DFT results

When B_Si in SiS2 (silicon disulfide) (Pn-3m, no. 224) is calculated with r²SCAN, against HSE06's band edges, the defect's donor level, below the conduction-band bottom is 2.72 eV. We ran r²SCAN+rVV10, against HSE06's band edges on H_i in ordered WSe0.5S1.5 (Pnma, no. 62) and found that its defect's donor level, below the conduction-band bottom is 0.39 eV, its defect's acceptor level, above the valence-band top is 1.23 eV, its defect's deepest level, from the nearer band edge is 0.39 eV and its formation energy of interstitial H⁺ at the valence-band top is 1.30 eV. When H_i in HfSnSe3 (Pnma, no. 62) is calculated with r²SCAN+rVV10, against HSE06's band edges, the defect's donor level, below the conduction-band bottom is 0.53 eV, the defect's acceptor level, above the valence-band top is 0.81 eV, the defect's deepest level, from the nearer band edge is 0.53 eV and the formation energy of interstitial H⁺ at the valence-band top is 0.86 eV. We ran r²SCAN+rVV10, against HSE06's band edges on Al on Sn's site in Ca2SnON2 (P-3m1) and found that its defect's donor level, below the conduction-band bottom is 2.61 eV, its Al's acceptor level above the valence-band top is 0.74 eV and its defect's deepest level, from the nearer band edge is 0.74 eV. We ran r²SCAN, against HSE06's band edges on P_S in Li2AgGaSiS5 (P2_1, no. 4) and found that its defect's donor level, below the conduction-band bottom is 2.62 eV, its defect's acceptor level, above the valence-band top is 1.43 eV, its defect's deepest level, from the nearer band edge is 1.43 eV, its peak energy of the acceptor's emission is 1.74 eV and its defect's classical barrier to capture is 1.91 eV. When H_i in NaSn2I5 (Pbam, no. 55) is calculated with r²SCAN, against HSE06's band edges (remark: relaxed again to an a axis 9% longer than its try's), the defect's donor level, below the conduction-band bottom is 1.17 eV, the defect's acceptor level, above the valence-band top is 1.27 eV, the defect's deepest level, from the nearer band edge is 1.17 eV and the formation energy of interstitial H⁺ at the valence-band top is 0.32 eV. We ran r²SCAN, against HSE06's band edges on H_i in CuScS2 (C2/m, no. 12) and found that its defect's donor level, below the conduction-band bottom is 0.60 eV, its defect's acceptor level, above the valence-band top is 1.38 eV, its defect's deepest level, from the nearer band edge is 0.60 eV and its formation energy of interstitial H⁺ at the valence-band top is 0.70 eV. We ran r²SCAN+rVV10, against HSE06's band edges on interstitial H in Cd3ZnTe4 (P3m1) and found that its defect's donor level, below the conduction-band bottom is 0.82 eV, its defect's acceptor level, above the valence-band top is 0.79 eV, its defect's deepest level, from the nearer band edge is 0.79 eV and its formation energy of interstitial H⁺ at the valence-band top is 1.20 eV. When H_i in ordered CuGa0.5Al0.5Te2 (Pmn2_1, no. 31) is calculated with r²SCAN+rVV10, against HSE06's band edges, the defect's donor level, below the conduction-band bottom is 0.92 eV, the defect's acceptor level, above the valence-band top is 0.33 eV, the defect's deepest level, from the nearer band edge is 0.33 eV and the formation energy of interstitial H⁺ at the valence-band top is 1.59 eV. When V_O in HgTiO3 (mercury titanate) (P2_1/c, no. 14) is calculated with r²SCAN, against HSE06's band edges, the defect's donor level, below the conduction-band bottom is 1.82 eV and the defect's deepest level, from the nearer band edge is 1.72 eV. We ran r²SCAN, against HSE06's band edges on H_i in Ba2AcZr3AsO8 (Pmma, no. 51) and found that its defect's donor level, below the conduction-band bottom is 0.41 eV, its defect's deepest level, from the nearer band edge is 0.41 eV, its defect's acceptor level, above the valence-band top is 1.28 eV and its formation energy of interstitial H⁺ at the valence-band top is 0.31 eV. We ran r²SCAN, against HSE06's band edges on P on S's site in NaAgBeSiS4 (I-4) and found that its defect's donor level, below the conduction-band bottom is 3.28 eV, its defect's acceptor level, above the valence-band top is 1.47 eV, its defect's deepest level, from the nearer band edge is 1.47 eV, its peak energy of the acceptor's emission is 2.07 eV and its defect's classical barrier to capture is 2.70 eV. When Cu_Ga in ordered Ga0.75Al0.25N (I-42m, no. 121) is calculated with r²SCAN, against HSE06's band edges, the defect's donor level, below the conduction-band bottom is 2.82 eV, the defect's acceptor level, above the valence-band top is 1.59 eV and the depth of Cu's deepest level is 1.59 eV. When H_i in chalcopyrite BeSiAs2 (I-42d, no. 122) is calculated with r²SCAN+rVV10, against HSE06's band edges, the defect's donor level, below the conduction-band bottom is 0.83 eV, the defect's acceptor level, above the valence-band top is 0.82 eV, the defect's deepest level, from the nearer band edge is 0.82 eV and the formation energy of interstitial H⁺ at the valence-band top is 1.37 eV. We ran r²SCAN, against HSE06's band edges on Ni_i in Ca2MgWO6 (calcium magnesium tungstate) (P2_1/c, no. 14) and found that its defect's donor level, below the conduction-band bottom is 1.28 eV and its defect's deepest level, from the nearer band edge is 1.84 eV. We ran r²SCAN+rVV10, against HSE06's band edges on interstitial H in Te2S (C2) and found that its defect's donor level, below the conduction-band bottom is 0.27 eV, its defect's acceptor level, above the valence-band top is 0.94 eV, its defect's deepest level, from the nearer band edge is 0.27 eV and its formation energy of interstitial H⁺ at the valence-band top is 0.65 eV.